Simulation summary

We ran DFT-r2SCAN on LaIr2Sn4 (Pnma) and found that its average volume of lanthanum atoms by Bader partitioning is 21.4 Å³, its average volume of iridium atoms by Bader partitioning is 24.4 Å³ and its average volume of tin atoms by Bader partitioning is 20.6 Å³.
When Ba2 La1 Zn6 (P6/mmm, hexagonal) is calculated with DFT-r2SCAN, the DOS at E_F is 1.06 per eV per atom.
When As2 La1 Zn1 (P4/nmm, tetragonal) is calculated with DFT-r2SCAN, the reflection dip wavelength λ_dip is 630 nm and the R_min at the reflectivity dip is 29 %.
When La6 Nb1 O12 (R-3, rhombohedral) is calculated with DFT-r2SCAN, the DOS at E_F is 0.52 per eV per atom.
When Th2Cu4GaSi3 (P-4m2) is calculated with DFT-r2SCAN, the average volume of thorium atoms by Bader partitioning is 21.6 Å³, the average volume of copper atoms by Bader partitioning is 14.2 Å³, the average volume of gallium atoms by Bader partitioning is 15.6 Å³ and the average volume of silicon atoms by Bader partitioning is 17.3 Å³.
We ran DFT-r2SCAN on Ag2Cl2F (Cc) and found that its Bader partial charge averaged over Ag sites is 0.84 e, its Bader partial charge averaged over Cl sites is -0.47 e and its Bader partial charge averaged over F sites is -0.73 e.
We ran r2SCAN+rVV10 on Ba2 In1 Se5 Yb1 (Cmc2_1, orthorhombic) and found that its Bader partial charge averaged over Ba sites is 1.45 e, its Bader partial charge averaged over Yb sites is 1.76 e, its Bader partial charge averaged over In sites is 1.10 e and its Bader partial charge averaged over Se sites is -1.15 e.
We ran DFT-r2SCAN on Ce2 Cr1 Ir1 O2 P2 (P-4m2, tetragonal) and found that its mean interband ε″ (800–2500 nm) is 19.
When Ga2 O9 Pr4 (P2_1/c, monoclinic) is calculated with DFT-r2SCAN, the heat of formation is -3.1 eV per atom.
When Ba3 Ru2 Sn7 (Cmmm, orthorhombic) is calculated with DFT-r2SCAN, the minimum ruthenium–tin bond distance d_min is 2.62 angstrom, the minimum barium–ruthenium bond distance d_min is 3.48 angstrom and the minimum barium–tin bond distance d_min is 3.50 angstrom.
When YPdPtIn (P-6m2) is calculated with DFT-r2SCAN, the Bader partial charge averaged over Y sites is 1.80 e, the Bader partial charge averaged over Pd sites is -0.92 e, the Bader partial charge averaged over Pt sites is -1.34 e and the Bader partial charge averaged over In sites is 0.47 e.
When Ba2 In4 Pd1 Pt1 (Amm2, orthorhombic) is calculated with DFT-r2SCAN, the 400–700 nm absorption cross section per volume of a sphere in water in the small-particle limit is 22 μm²/μm³ and the 700–1350 nm absorption cross section per volume of a sphere in water in the small-particle limit is 6.6 μm²/μm³.
We ran DFT-r2SCAN on CoSn4Bi (C2/c) and found that its volume per atom is 26 Å³ per atom.
When F7 Pa1 Pb1 (P2_1/m, monoclinic) is calculated with DFT-r2SCAN, the heat of formation is -3.6 eV per atom.
When PmBiPa2O8 (Pmmm) is calculated with r2SCAN shifted to the HSE06 gap (remark: 4f levels left out), the direct absorption onset at α = 1 μm⁻¹ is 3.65 eV, the theoretical energy difference ΔE (absorption onset minus band gap) is 0.51 eV, the direct absorption onset at α = 10 μm⁻¹ is 4.21 eV, the direct optical absorption coefficient α at λ = 589 nm is 0.00 per μm and the η_max of an ideal 0.5 μm thick solar cell (direct transitions only) is 1.0 %.
When H8 Li1 Na3 Zn2 (P-3m1, trigonal) is calculated with DFT-r2SCAN, the splitting of the top two valence bands is 0.00 eV.
We ran DFT-r2SCAN on B4 Mn1 Tb1 (Pbam, orthorhombic) and found that its elastic constant C11 is 504 GPa, its elastic constant C12 is 59.5 GPa, its elastic constant C13 is 73.3 GPa, its elastic constant C22 is 497 GPa, its elastic constant C23 is 70.7 GPa and its elastic constant C33 is 337 GPa.
We ran DFT-r2SCAN on Ir1 Mg1 Y2 (P4/mmm, tetragonal) and found that its ρλ figure of merit along the worst transport axis is 19.5 ×10⁻¹⁶ Ω m².
We ran r2SCAN+U on Co1 O6 Pd1 Rh2 (Cmmm, orthorhombic) and found that its ρλ figure of merit along the worst transport axis is 45.3 ×10⁻¹⁶ Ω m² and its transport spin polarization P_t is 14 %.
We ran r2SCAN+rVV10 on Mg1 P1 Tl1 (R-3m, rhombohedral) and found that its average volume of magnesium atoms by Bader partitioning is 6.6 Å³, its average volume of thallium atoms by Bader partitioning is 31.7 Å³ and its average volume of phosphorus atoms by Bader partitioning is 36.7 Å³.
When Ir4 Sc1 Sn6 (I-42m, tetragonal) is calculated with DFT-r2SCAN, the minimum iridium–tin bond distance d_min is 2.58 angstrom and the minimum scandium–iridium bond distance d_min is 3.12 angstrom.
When CsCePdS3 (P21/m) is calculated with r2SCAN+rVV10, the reflectance at a wavelength of 450 nm is 22 %, the reflectance at a wavelength of 550 nm is 24 %, the reflectance at a wavelength of 633 nm is 22 % and the reflectance at a wavelength of 650 nm is 21 %.
When Eu1 Ir1 K2 O6 (Fm-3m, cubic) is calculated with DFT-r2SCAN, the size of the spin moment per europium atom with spin-orbit interaction included is 5.91 Bohr magnetons and the size of the spin moment per iridium atom with spin-orbit interaction included is 0.48 Bohr magnetons.
When C24H26Cl2N4O12 (P2/c, monoclinic) is calculated with r2SCAN+rVV10, the Bader partial charge averaged over C sites is 0.48 e, the Bader partial charge averaged over H sites is 0.41 e, the Bader partial charge averaged over O sites is -1.26 e, the Bader partial charge averaged over N sites is -1.38 e and the Bader partial charge averaged over Cl sites is -0.76 e.
When AcAuSbH (P3m1) is calculated with r2SCAN shifted to the HSE06 gap, the refractive index in the long-wavelength limit is 4.00, the ε_inf is 16.0, the index of refraction n for 589 nm light is 4.39, the birefringence in the long-wavelength limit is 0.266, the optical birefringence at 589 nm is 0.313 and the direct absorption onset at α = 1 μm⁻¹ is 1.23 eV.
When Ag1 Pu1 S3 Sr1 (Cmcm, orthorhombic) is calculated with DFT-r2SCAN, the volume per atom is 24 Å³ per atom.
When Co1 Fe14 Mn1 (Cmmm, orthorhombic) is calculated with DFT-r2SCAN, the Co quadrupolar coupling magnitude is 5.81 MHz and the frequency of the uppermost Co NQR line is 1.16 MHz.
When Sr3Be2O5 (P21/c) is calculated with r2SCAN shifted to the HSE06 gap, the direct absorption onset at α = 1 μm⁻¹ is 5.72 eV, the theoretical energy difference ΔE (absorption onset minus band gap) is 0.27 eV, the direct absorption onset at α = 10 μm⁻¹ is 6.60 eV, the direct optical absorption coefficient α at λ = 589 nm is 0.00 per μm and the η_max of an ideal 0.5 μm thick solar cell (direct transitions only) is 0.0 %.
We ran DFT-r2SCAN on Pd6CuZn5 (Cmmm) and found that its Bader partial charge averaged over Pd sites is -0.44 e, its Bader partial charge averaged over Cu sites is 0.19 e and its Bader partial charge averaged over Zn sites is 0.48 e.
We ran DFT-r2SCAN on TaV3C2 (Imma) and found that its Bader partial charge averaged over Ta sites is 1.04 e, its Bader partial charge averaged over V sites is 1.04 e and its Bader partial charge averaged over C sites is -2.08 e.
We ran DFT-r2SCAN on Bi1 Gd3 O14 Pb4 (R-3m, rhombohedral) and found that its θ_CW is -7.5 K.
When YbSnBr4 (P2/m) is calculated with DFT-r2SCAN, the r2SCAN band gap without spin-orbit coupling is 0.36 eV.